Computed values

When the (0001) surface of rhombohedral Sb (7.4 Å film) is calculated with DFT-PBE, the surface energy per unit area is 0.2 J m-2.
We ran DFT (LDA) on the (001) surface of MnP-type NiSi (8.3 Å film) and found that its near-Fermi-level density of states (DOS, window half-width ≈ 0.2 eV) is 0.499 states/eV per atom.
We ran HSEsol on a 2D sheet of BiSbSeTe2 in R3m, rhombohedral (2 layers) (remark: doubtful) and found that its electron affinity (EA) is 5.1 eV.
We ran DFT-r2SCAN on the (110) surface of TiVC2 in P4/mmm, tetragonal (12.6 Å film) and found that its surface energy per unit area is 1.4 J m-2.
We ran DFT-PBE on the (100) surface of VCo2NiSi2 in Pmn21, orthorhombic (3.6 Å film) and found that its near-Fermi-level density of states (DOS, window half-width ≈ 0.2 eV) is 0.867 states/eV per atom.
When As_Si in CaF2-type CoSi2 (1 in 16) is calculated with DFT-r2SCAN, the near-Fermi-level density of states (DOS, window half-width ≈ 0.4 eV) is 0.289 states/eV per atom.
We ran PET-MAD-S 1.6 (machine-learned potential) on CaMgSi in P-6m2, hexagonal (remark: doubtful: it relaxed to a cell whose proportions differ from the given one's by over 8%) and found that its formation energy from the elements is -0.3 eV per atom.
When BaLiAgGeSe4 in I-4, tetragonal is calculated with HSE06@PBE, the calculated maximum bandgap in the neighbourhood of the Fermi energy is 1.734 eV and the calculated HOMO-LUMO energy gap ΔEHL is 1.734 eV.
We ran DFT-PBE on the (11-20) surface of LiAlS2 in R3m (9.5 Å film) and found that its electron affinity (EA) is 3.8 eV.
We ran DFT (LDA) on the (001) surface of pyrite-type CuS2 (5.7 Å film) and found that its work function is 5.4 eV.
We ran r2SCAN+rVV10 on P_Se in SnSSe in P2/m, monoclinic (1 in 8) (remark: doubtful: it includes the strain energy of another functional's geometry) and found that its substitution energy is 2.0 eV.
We ran CHGNet 0.3.0+D3(BJ) (machine-learned potential) on a sheet of Sb2Se3 in Pnma (2 layers) and found that its cleavage energy Ecl is 0.6 J m-2.
We ran optB88-vdW on a 2D sheet of ordered Hf0.75Zr0.25Se2 in P2/m, monoclinic (1 layer) and found that its valence band maximum below the vacuum level is 5.8 eV.
When SnGeSSe in Pm is calculated with optB86b-vdW (remark: doubtful), the CBM effective mass is 0.45 m_0.
When Li4NaAg3S4 in P-43m is calculated with DFT-PBE (remark: doubtful), the one-third of the trace of the high-frequency dielectric tensor is 5.935.
When ScAlMgO4 in R3m is calculated with DFT-r2SCAN, the average volume per atom is 11 Å³ per atom.